First-principles data

formula	case	method	remark	result
gaseous InCl2(OtBu)	name: (tert-butoxo)dichloroindium	G0W0@ωB97X-D3(BJ)//ωB97X-D3(BJ)	not checked against measurements	electron binding energy of occupied level 14, numbered downward from the highest with degenerate levels taken together 22.8 eV; electron binding energy of occupied level 15, numbered downward from the highest with degenerate levels taken together 24.1 eV; electron binding energy of occupied level 16, numbered downward from the highest with degenerate levels taken together 24.6 eV; electron binding energy of occupied level 17, numbered downward from the highest with degenerate levels taken together 25.9 eV; electron binding energy of occupied level 18, numbered downward from the highest with degenerate levels taken together 26.0 eV; electron binding energy of occupied level 19, numbered downward from the highest with degenerate levels taken together 26.2 eV
gaseous AlCl2(NHtBu)	name: (tert-butylamido)dichloroaluminium	G0W0@ωB97X-D3(BJ)//ωB97X-D3(BJ)	not checked against measurements	electron binding energy of occupied level 14, numbered downward from the highest with degenerate levels taken together 16.1 eV; electron binding energy of occupied level 15, numbered downward from the highest with degenerate levels taken together 16.5 eV; electron binding energy of occupied level 16, numbered downward from the highest with degenerate levels taken together 18.8 eV; electron binding energy of occupied level 17, numbered downward from the highest with degenerate levels taken together 22.6 eV; electron binding energy of occupied level 18, numbered downward from the highest with degenerate levels taken together 24.4 eV; electron binding energy of occupied level 19, numbered downward from the highest with degenerate levels taken together 25.0 eV
gaseous AlCl2(NHMe)	name: dichloro(methylamido)aluminium	G0W0@ωB97X-D3(BJ)//ωB97X-D3(BJ)	not checked against measurements	electron binding energy of occupied level 14, numbered downward from the highest with degenerate levels taken together 27.4 eV
gaseous InCl2(OSiMe3)	name: dichloro(trimethylsiloxo)indium	G0W0@ωB97X-D3(BJ)//ωB97X-D3(BJ)	not checked against measurements	electron binding energy of occupied level 14, numbered downward from the highest with degenerate levels taken together 24.4 eV; electron binding energy of occupied level 15, numbered downward from the highest with degenerate levels taken together 25.9 eV; electron binding energy of occupied level 16, numbered downward from the highest with degenerate levels taken together 26.2 eV; electron binding energy of occupied level 17, numbered downward from the highest with degenerate levels taken together 26.4 eV; electron binding energy of occupied level 18, numbered downward from the highest with degenerate levels taken together 29.8 eV
gaseous AlF3(py)	name: trifluoro(pyridine)aluminium	G0W0@ωB97X-D3(BJ)//ωB97X-D3(BJ)	not checked against measurements	electron binding energy of occupied level 14, numbered downward from the highest with degenerate levels taken together 17.5 eV; electron binding energy of occupied level 15, numbered downward from the highest with degenerate levels taken together 17.7 eV; electron binding energy of occupied level 16, numbered downward from the highest with degenerate levels taken together 19.4 eV; electron binding energy of occupied level 17, numbered downward from the highest with degenerate levels taken together 22.1 eV; electron binding energy of occupied level 18, numbered downward from the highest with degenerate levels taken together 25.7 eV; electron binding energy of occupied level 19, numbered downward from the highest with degenerate levels taken together 26.7 eV